DFT results

compound; system; theory; remark; result
rupture of the silicon–chlorine bond in Si(OSiH3)3-Cl (a molecular model of SiO2 with residual chlorine) by the HF2⁻ ion in aqueous medium; 3 additional explicit H₂O, etchant at 1 mol L⁻¹, associative reaction path; ωB97M-V/SMD//B3LYP-D4; this method missed its lab check; "electronic energy of the reactant complex relative to the separated reactants -31.7 kJ/mol; electronic energy of the first transition state relative to the separated reactants (Si-F forms) -38.5 kJ/mol; electronic energy of the intermediate relative to the separated reactants (adduct) -66.6 kJ/mol; electronic energy of the second transition state relative to the separated reactants (Si-Cl breaks) -55.2 kJ/mol; electronic energy of the product complex relative to the separated reactants -120.7 kJ/mol"
the aqueous oxidation of the Si-C bond of Si(OSiH3)3-CH3 (a cluster model of a low-k organosilicate) by H2SO5; 3 further explicit waters, etchant at 1 mol/L, its parts already together, multistep oxidation; ωB97M-V/SMD//B3LYP-D4; this method missed its lab check; "electronic energy of the reactant complex relative to the separated reactants -33.4 kJ/mol; electronic energy of the first transition state relative to the separated reactants (Si-O forms and 2 H transfers) 61.1 kJ/mol; electronic energy of the intermediate relative to the separated reactants (adduct) 38.4 kJ/mol; electronic energy of the product complex relative to the separated reactants -379.3 kJ/mol"
oxidation of the Si–C bond in low-k OSG (modeled as a Si(OH)3-CH3 cluster) by H2SO5 in water; multi-step oxidation pathway, 3 extra explicit waters, 1 mol L⁻¹ pre-associated etchant; ωB97M-V/SMD//B3LYP-D4; this method missed its lab check; "electronic energy of the reactant complex relative to the separated reactants -44.9 kJ/mol; electronic energy of the first transition state relative to the separated reactants (Si-O forms and 2 H transfers) 28.8 kJ/mol; electronic energy of the intermediate relative to the separated reactants (adduct) 4.4 kJ/mol; electronic energy of the product complex relative to the separated reactants -394.3 kJ/mol"
aqueous oxidation of the Si-H bond of Si(AsH2)(SiH3)(OH)-H (a cluster model of silicon with arsenic) by H2O2; 3 additional explicit water molecules, 1 M etchant, stepwise oxidation; ωB97M-V/SMD//B3LYP-D4; this method missed its lab check; "electronic energy of the reactant complex relative to the separated reactants -35.2 kJ/mol; electronic energy of the first transition state relative to the separated reactants (Si-O forms and H transfer) 17.0 kJ/mol; electronic energy of the intermediate relative to the separated reactants (adduct) 15.6 kJ/mol; electronic energy of the second transition state relative to the separated reactants (H-O forms, Si-H breaks, O-O breaks and H transfer) 65.9 kJ/mol; electronic energy of the product complex relative to the separated reactants -485.1 kJ/mol"
the aqueous cleavage of the Si-O bond of Si(OH)2F-OSiH3 (a cluster model of SiO2) by HF with HCl; 3 further explicit waters, etchant at 1 mol/L, its parts already together, associative path; ωB97M-V/SMD//B3LYP-D4; this method missed its lab check; "electronic energy of the reactant complex relative to the separated reactants -51.1 kJ/mol; electronic energy of the first transition state relative to the separated reactants (Si-F forms and H transfer) -28.2 kJ/mol; electronic energy of the first intermediate relative to the separated reactants (adduct) -54.5 kJ/mol; electronic energy of the second transition state relative to the separated reactants (H transfer) -42.3 kJ/mol; electronic energy of the second intermediate relative to the separated reactants (adduct) -48.1 kJ/mol; electronic energy of the third transition state relative to the separated reactants (Si-O breaks) -46.0 kJ/mol"
the aqueous cleavage of the Si-N bond of Si(NH2)(OH)2-NH2 (a cluster model of silicon nitride) by H3PO4; 3 further explicit waters, etchant at 1 mol/L, associative path; ωB97M-V/SMD//B3LYP-D4; this method missed its lab check; "electronic energy of the reactant complex relative to the separated reactants -91.8 kJ/mol; electronic energy of the first transition state relative to the separated reactants (Si-O forms) -68.3 kJ/mol; electronic energy of the first intermediate relative to the separated reactants (adduct) -114.5 kJ/mol; electronic energy of the second transition state relative to the separated reactants (2 H transfers) -85.2 kJ/mol; electronic energy of the second intermediate relative to the separated reactants (adduct) -159.4 kJ/mol; electronic energy of the third transition state relative to the separated reactants (Si-N breaks) -107.2 kJ/mol"
Si-N bond scission by aqueous H2SO4 in Si(NH2)2(OH)-NHSiH3 (a model cluster for Si3N4); 3 additional explicit water molecules, 1 M preassociated etchant, associative pathway; ωB97M-V/SMD//B3LYP-D4; this method missed its lab check; "electronic energy of the reactant complex relative to the separated reactants -99.7 kJ/mol; electronic energy of the first transition state relative to the separated reactants (Si-O forms and H transfer) -94.9 kJ/mol; electronic energy of the first intermediate relative to the separated reactants (adduct) -162.7 kJ/mol; electronic energy of the second transition state relative to the separated reactants (Si-O forms) -127.5 kJ/mol; electronic energy of the second intermediate relative to the separated reactants (adduct) -155.2 kJ/mol; electronic energy of the third transition state relative to the separated reactants (Si-O breaks and H transfer) -129.9 kJ/mol"
Ge–Ge bond scission in the Ge model cluster GeH(GeH3)2–GeH3 by F⁻(aq); 1 M etchant, +3 explicit H2O, direct reaction, no adduct formed; ωB97M-V/SMD//B3LYP-D4; this method missed its lab check; "electronic energy of the reactant complex relative to the separated reactants -25.0 kJ/mol; electronic energy of the first transition state relative to the separated reactants (Ge-F forms and Ge-Ge breaks) 83.0 kJ/mol; electronic energy of the intermediate relative to the separated reactants (with the bond broken and a new group on the center) 79.3 kJ/mol; electronic energy of the second transition state relative to the separated reactants (Ge-O forms and H transfer) 116.9 kJ/mol; electronic energy of the product complex relative to the separated reactants 21.2 kJ/mol"
the aqueous cleavage of the Si-N bond of SiH3-NHSiH3 (a cluster model of hydrogen-rich nitride or polysilazane) by OH⁻; 3 further explicit waters, etchant at 1 mol/L, associative path; ωB97M-V/SMD//B3LYP-D4; this method missed its lab check; "electronic energy of the reactant complex relative to the separated reactants -24.1 kJ/mol; electronic energy of the first transition state relative to the separated reactants (Si-O forms) -20.7 kJ/mol; electronic energy of the intermediate relative to the separated reactants (adduct) -52.5 kJ/mol; electronic energy of the second transition state relative to the separated reactants (Si-N breaks and H transfer) -13.1 kJ/mol; electronic energy of the product complex relative to the separated reactants -87.1 kJ/mol"
the aqueous cleavage of the Si-Si bond of Si(OH)-Si at a corner of a ten-atom cage cut from silicon and capped with H, as on a (111) face (a cluster model of silicon) by HF2⁻; 3 further explicit waters, etchant at 1 mol/L, associative path; ωB97M-V/SMD//B3LYP-D4; this method missed its lab check; "electronic energy of the reactant complex relative to the separated reactants -45.5 kJ/mol; electronic energy of the first transition state relative to the separated reactants (Si-F forms) -14.4 kJ/mol; electronic energy of the first intermediate relative to the separated reactants (adduct) -27.9 kJ/mol; electronic energy of the second intermediate relative to the separated reactants (with the bond broken and a new group on the center) -17.0 kJ/mol; electronic energy of the third transition state relative to the separated reactants (2 H transfers) 17.7 kJ/mol; electronic energy of the product complex relative to the separated reactants -112.7 kJ/mol"
the aqueous cleavage of the Si-O bond of Si(CH3)3-OSi(OH)3 (a cluster model of a silylated oxide or low-k film) by water (helped by HF); 3 further explicit waters, etchant at 1 mol/L, direct path with no adduct; ωB97M-V/SMD//B3LYP-D4; this method missed its lab check; "electronic energy of the reactant complex relative to the separated reactants -51.2 kJ/mol; electronic energy of the transition state relative to the separated reactants (Si-O forms, Si-O breaks and H transfer) 32.4 kJ/mol; electronic energy of the product complex relative to the separated reactants -28.2 kJ/mol"
the aqueous oxidation of the Si-H bond of Si(GeH3)(SiH3)(OH)-H (a cluster model of SiGe) by peracetic acid; 3 further explicit waters, etchant at 1 mol/L, multistep oxidation; ωB97M-V/SMD//B3LYP-D4; this method missed its lab check; "electronic energy of the reactant complex relative to the separated reactants -40.1 kJ/mol; electronic energy of the first transition state relative to the separated reactants (Si-O forms and 2 H transfers) 11.8 kJ/mol; electronic energy of the first intermediate relative to the separated reactants (adduct) 9.3 kJ/mol; electronic energy of the second transition state relative to the separated reactants (2 H transfers) 12.0 kJ/mol; electronic energy of the second intermediate relative to the separated reactants (adduct) -22.6 kJ/mol; electronic energy of the third transition state relative to the separated reactants (H-O forms, Si-H breaks, O-O breaks and 3 H transfers) 48.0 kJ/mol"
combined attack of HF and H3O⁺ on a Si(OH)3-OSi(OH)3 cluster representing SiO2 with Si–O bond rupture in aqueous medium; 3 additional explicit water molecules, 1 M preassociated etchant, associative pathway; ωB97M-V/SMD//B3LYP-D4; this method missed its lab check; "electronic energy of the reactant complex relative to the separated reactants -60.8 kJ/mol; electronic energy of the first transition state relative to the separated reactants (Si-F forms and 2 H transfers) -26.2 kJ/mol; electronic energy of the first intermediate relative to the separated reactants (adduct) -71.9 kJ/mol; electronic energy of the second transition state relative to the separated reactants (2 H transfers) -36.8 kJ/mol; electronic energy of the second intermediate relative to the separated reactants (adduct) -54.9 kJ/mol; electronic energy of the third transition state relative to the separated reactants (H transfer) -42.6 kJ/mol"
attack by HF2⁻(aq) on the SiON model cluster Si(OSiH3)(NH2)2-NHSiH3 with rupture of the Si–N bond; 3 additional explicit H₂O, etchant at 1 mol L⁻¹, associative reaction path; ωB97M-V/SMD//B3LYP-D4; this method missed its lab check; "electronic energy of the reactant complex relative to the separated reactants -42.9 kJ/mol; electronic energy of the first transition state relative to the separated reactants (Si-F forms) -36.8 kJ/mol; electronic energy of the first intermediate relative to the separated reactants (adduct) -114.7 kJ/mol; electronic energy of the second transition state relative to the separated reactants (H transfer) -28.2 kJ/mol; electronic energy of the second intermediate relative to the separated reactants (adduct) -31.3 kJ/mol; electronic energy of the third transition state relative to the separated reactants (H transfer) -26.6 kJ/mol"
aqueous oxidation of the Si-Si bond of Si(OSiH3)2(SiH3)-SiH3 (a cluster model of silicon under its native oxide) by H2O2; 3 additional explicit water molecules, 1 M etchant, stepwise oxidation; ωB97M-V/SMD//B3LYP-D4; this method missed its lab check; "electronic energy of the reactant complex relative to the separated reactants -28.8 kJ/mol; electronic energy of the first transition state relative to the separated reactants (Si-O forms and H transfer) 6.1 kJ/mol; electronic energy of the intermediate relative to the separated reactants (adduct) 4.3 kJ/mol; electronic energy of the second transition state relative to the separated reactants (Si-O forms, Si-Si breaks, O-O breaks and H transfer) 38.4 kJ/mol; electronic energy of the product complex relative to the separated reactants -585.4 kJ/mol"
the aqueous cleavage of the Si-N bond of Si(NH2)3-N(SiH3)2 (a cluster model of silicon nitride) by water (helped by NH3); 3 further explicit waters, etchant at 1 mol/L, associative path; ωB97M-V/SMD//B3LYP-D4; this method missed its lab check; "electronic energy of the reactant complex relative to the separated reactants -42.0 kJ/mol; electronic energy of the first transition state relative to the separated reactants (Si-O forms and H transfer) -5.7 kJ/mol; electronic energy of the first intermediate relative to the separated reactants (adduct) -19.6 kJ/mol; electronic energy of the second transition state relative to the separated reactants (H transfer) -5.8 kJ/mol; electronic energy of the second intermediate relative to the separated reactants (adduct) -67.8 kJ/mol; electronic energy of the third transition state relative to the separated reactants (2 H transfers) -24.3 kJ/mol"